Simulation summary

Calculations on La1 O1 Sn1 [P4/nmm] with HISS yield a volume of 23.2 Å³ per atom.
With optB88-vdW, we obtain for ordered Sc0.25Ga0.25Al0.25In0.25N [Pm] an energy of mixing from ScGaAl2N4 and ScGaIn2N4 in the Pm structure of 49.45 meV/atom.
Calculations on the (010) surface of CuCd2InSe4 [Cm] (4.2 Å film) with PET-OMAD-S (machine-learned potential) yield a surface energy of 0.29 J/m².
With r2SCAN meta-GGA, we obtain for the (11-20) facet of MAX-phase V2CGe (4.5 Å film) a work function of 4.32 eV.
Calculations on neutral antisite Ta on the Ti sublattice in Mo4 Ta1 Ti1 [Cmmm] (36-atom cell) with HSE06 hybrid DFT yield a density of states within about 0.4 eV of the Fermi level of 0.487 states/eV per atom.
With MGGAC, we obtain for the (0 0 1) facet of K1 Rb1 S1 [Pnma] (9.4 Å film) an electron affinity of 0.48 eV.
Calculations on a Be-on-Si substitution in cubic BaSi2 (12.5% Be) with r2SCAN meta-GGA (remark: doubtful) yield a net spin moment of the cell of 0.156 μB and a largest spin moment on one atom of 0.054 μB.
Calculations on the (11-20) facet of Ni1 Pt2 Si4 [R-3m] (9.4 Å film) with HSE06 hybrid DFT yield a work function of 4.95 eV.
With DFT-LDA, we obtain for ordered Zr0.75Ti0.25NiGe [P-43m] a volume of 15.5 Å³ per atom.
With DFT (PBEsol), we obtain for the (100) surface of Rb2AgVSe4 [Fddd] (5.9 Å film) (remark: doubtful: the gap is so narrow that the bands may be crossed or inverted) a calculated band gap of 0.09 eV.
Calculations on a sheet of Al2Te5 [C2/m] (2 layers) with vdW-DF-C09 yield an electron affinity of 3.59 eV.
With HSE12, we obtain for the (100) surface of Ga6PAs5 [C2] (17.9 Å film) (remark: doubtful: it includes the strain energy of another functional's geometry) a surface energy of 0.70 J/m².
With vdW-DF-cx, we obtain for B1 C3 V2 W2 [Cm] (remark: doubtful: it includes the strain energy of another functional's geometry) an energy of mixing from VWB2 and VWC2 in the Amm2 structure of 333.2 meV/atom.
Calculations on ordered Ag2HgSi0.5Ge0.5S4 [Pm] with MS0 yield a calculated band gap of 0.83 eV.
Calculations on the (1 0 0) facet of Al2 Co2 Ni3 [C2/m] (3.7 Å film) with PBEsol+SOC yield a surface energy of 2.53 J/m².
With r2SCAN meta-GGA, we obtain for a N-on-C substitution in C1 Ca1 Ge2 Mo2 [P4/mmm] (1 in 4) a substitution energy of -1.11 eV.